At the r2SCAN ΔSCF level, a metal with a share of the trapped electrons at interstitial H (charge -1; with two electrons trapped on metals) in amorphous In-Ga-Zn-O (In:Ga:Zn = 1:2:1) (remark: not checked against measurements; a learned potential made the glass; some sites may ionize in a larger cell; some sites include a lasting rearrangement of the glass; most sites are probably less stable than at charge +1) shows an intersite spread in the chemical shift of the Zn 2p photoelectron binding energy (1σ, restricted to the 10 sites where that atom is Zn) of 0.30 eV.

At the HSE06 level, a Na interstitial defect neighboring Zr at the Si position (Na_i–Zr_Si) in α-quartz SiO2 in P3221 (in its lowest form at each charge) (remark: not checked against measurements) shows a defect relaxation volume in charge state +1 at EF = E_VBM of 35.2 Å³, a relaxation volume at charge +1, Fermi level at the bottom of the conduction band of 52.0 Å³, a linear strain dependence of the formation energy under in-plane biaxial tension on (001), defect charge +1, Fermi level pinned at the valence band edge of -161 meV/%, a rate of change of the formation energy with uniaxial-stress tensile strain along [100], q = +1, Fermi energy at the valence band edge, lowest value over orientations of -131 meV/% and a maximum strain derivative of the defect formation energy over orientations, uniaxial tension along [100], charge state +1, Fermi level at the VBM of -15 meV/%.

At the harmonic transition-state theory on rev-vdW-DF2 level, the surface step SiF3N(CH3)2* → N(CH3)2* + SiF3* on silicon/titanium-terminated C54-TiSi2(131), cell axes a < b < c (remark: this method missed its lab check on barriers; DFT didn't follow the whole path) shows a log10 of the forward rate constant in s⁻¹ at 200 °C of 9.8, a log10 of the forward rate constant in s⁻¹ at 300 °C of 10.3, a log10 of the forward rate constant in s⁻¹ at 400 °C of 10.5, a log10 of the reverse rate coefficient in s⁻¹ per surface site at 300 °C, for unit coverages of the reacting species of 1.8 and a log10 of the reactive sticking coefficient at 300 °C of 0.0.

At the TASK on r2SCAN geometries level, 4H-SiC (P63mc) at a substitutional N doping level of 3.8×10²⁰/cm³ (0.781% of Si lattice sites) (periodic array of neutral dopants, site beside 4 C (quasi-cubic), at the undoped r2SCAN lattice, site symmetry m, no spin-orbit coupling) (remark: not checked against measurements; another form is close in energy, and other methods may prefer it) shows a shift on doping of the fourth-lowest level into which the valence band edge splits (minority spin) of 0.471 eV and a spectral weight of the fourth-lowest level into which the valence band edge splits (minority spin) of 13 %.

At the transition-state theory with Eckart tunneling on r2SCAN-D4//ωB97X-D3(BJ) level, the gas-phase oxidative addition Ru(acac)2(CO) + CH3CH2I → Ru(C2H5)(acac)2I(CO) (acac: acetylacetonate) (remark: the same calculation in ωB97M-V missed its lab check on rates; part of the path wasn't followed, so the barrier may be higher; may be far slower at low pressure; backside and radical paths weren't searched) shows a log10 k_HPL at 100 °C (k in cm³/molecule/s) of -24.5, a log10 k_HPL at 200 °C (k in cm³/molecule/s) of -22.6, a log10 k_HPL at 300 °C (k in cm³/molecule/s) of -21.3 and a log10 k_HPL at 400 °C (k in cm³/molecule/s) of -20.4.

According to LDA, magnesium and tungsten co-doped tetragonal-phase Hf0.5Zr0.5O2 (P42/nmc), at 6.25% and 6.25% of cation sites, respectively (stress-free, one quasi-random Hf14Zr14Mg2W2O64 cell) (remark: not checked against measurements; the tetragonal cell is distorted, and is tetragonal only on average) has a shortest cell edge in the pseudocubic setting of 5.010 Å, an intermediate-length cell edge in the pseudocubic setting of 5.019 Å and a length of the longest pseudocubic cell edge of 5.146 Å.

According to r²SCAN, the 13 non-hydroxyl O atoms (those within 4 Å of the defect) at interstitial H (charge +1; as a hydroxyl; nearest metals In at 2.5 Å, Zn at 2.5 Å, Zn at 2.5 Å, Ga at 2.8 Å and Zn at 3.1 Å) in InGaZnO4 with an amorphous structure (remark: not checked against measurements; a learned potential made the glass; without the cell's charged background, about 0.2 eV higher per unit of positive charge) has a mean initial-state chemical shift in O 1s binding energy with respect to the same sites in the defect-free host of 0.13 eV.

At the PBEsol on HSE06 geometries level, Tc at the Mg position (TcMg) in Mg1 O1 (charge 0, spin 1/2, about D4h symmetry, nucleus: Tc with 6 O at 2.15 to 2.21 Å, part of the defect and with the most spin) (remark: transition-metal guests' couplings missed their lab check; the orbital term is left out, and may be large) shows an a_iso for technetium-99 of -246 MHz and a technetium-99 anisotropic hyperfine coupling b (A∥ = a + 2b) of -129 MHz.

According to r2SCAN with a full core hole, an O atom (neighbours In at 2.08 Å (which has 4 O), In at 2.20 Å (5 O), In at 2.22 Å (5 O), In at 2.23 Å (5 O); 2.3 Å from the defect) at an O vacancy (charge 0; the missing O was bonded to 3 In; nearest metals In at 1.7 Å, In at 1.9 Å, In at 2.3 Å, In at 3.1 Å and Ga at 3.3 Å) in amorphous In-Ga-Zn oxide (In:Ga:Zn = 2:1:1) (1 eV broadening, energy scale calibrated to ZnO's measured peak) (remark: such values missed their lab check; a learned potential made the glass) has an oxygen K-edge XAS onset (0.25 Mb cross-section threshold) of 531.21 eV, a center of mass of the O K-edge XAS spectrum between 528 and 548 eV of 538.26 eV, an E_peak (O K-edge XAS, peak 1 of 3) of 533.4 eV, an O K-edge absorption peak energy (2nd of 3 peaks) of 537.9 eV and an energy of the 3rd of 3 absorption maxima at the oxygen K edge of 545.2 eV.

According to transition-state theory on r2SCAN+rVV10, an isolated W atom on Rh(111) precovered with 1/4 monolayer of N (remark: not checked against measurements; the slab's magnetism may be an artefact; the added element's arrangement is assumed; the prefactor is assumed, and may be tenfold off) has a single-path hopping rate in the most favorable direction at 25 °C of 2.2e-13 s⁻¹, a single-path hopping rate in the most favorable direction at 100 °C of 3.6e-08 s⁻¹, a single-path hopping rate in the most favorable direction at 250 °C of 0.034 s⁻¹ and a single-path hopping rate in the most favorable direction at 400 °C of 74 s⁻¹.

At the PBEsol on HSE06 geometries level, a N-on-O antisite neighboring B at the Si position (NO–BSi) in sinoite (Si2N2O) (charge +1, spin 1/2, about C1 symmetry, nucleus: B with 3 N at 1.47 to 1.48 Å, part of the defect, 3.42 Å from the atom with the most spin) shows an isotropic ¹¹B hyperfine coupling constant of -0.05 MHz, a dipolar hyperfine coupling T of ¹¹B (A∥ = a_iso + 2T) of 0.49 MHz, an e²qQ/h for ¹¹B of 3.00 MHz and a spin density integrated over the atom's Voronoi cell of 0.000 electrons.

At the rev-vdW-DF2 level, HCOOH adsorbed on Mo(321) precovered with 10.8 F per nm² (1.11 nm² cell) shows a smallest bond length between O of the adsorbate and Mo of the surface of 2.29 Å, a d_max(O-C) within the adsorbate of 1.30 Å, a C–H bond length in the adsorbate of 1.10 Å and an O–H bond length in the adsorbate of 1.01 Å.

At the LAK on r2SCAN geometries level, heavily thallium-doped InP (F-43m, 1.2×10²¹ dopant atoms/cm³ on 6.25% of the indium sites) (periodic array of neutral dopants, at the undoped r2SCAN+rVV10 lattice, no spin-orbit coupling) (remark: not checked against measurements) shows a dopant scattering strength for electrons 0.81 eV from the band edge at scattering vector 1.07 Å⁻¹, as rms matrix element times cell volume of 75 eV Å³.

According to HSE06 at r2SCAN's lattice, Si at the Hf position neighboring La at the Hf position (SiHf–LaHf) in monoclinic HfO2 (charge -1, C1 symmetry, local vibrational mode: the highest of 3, mainly a stretch of O-Si) (remark: its lab check passed, but had no case like this; the structure may be metastable in r2SCAN) has a harm. freq. of 958 cm-1.

At the r2SCAN+rVV10//rev-vdW-DF2 level, the reaction CH3CH2OH* → CH3CHOH* + H* on Ru(0001) precovered with 1.9 (MeCp) per nm² (1.59 nm² cell) (remark: the same calculation in rev-vdW-DF2 missed its lab check on clean surfaces' barriers) shows an ETS − EIS, with the adsorbed reactant as initial state of 0.93 eV and an Ea,rev (from separately adsorbed products) of 1.22 eV.

At the r²SCAN level, carbon on the oxygen site with added hydrogen near the interface of a-Al2O3 on a-InGaZnO4 (1.2 Å into the amorphous InGaZnO4 from interface 1) (remark: one site in one model; includes a wider rearrangement of the stack; an unsure charge correction; its depth differs with its charge; the passivant doesn't stay bonded at the defect; not checked against measurements) shows a reaction energy for defect passivation using H2 molecules as source or sink of atoms, Fermi level at the middle of the amorphous InGaZnO4 band gap (exothermic negative) of -1.03 eV.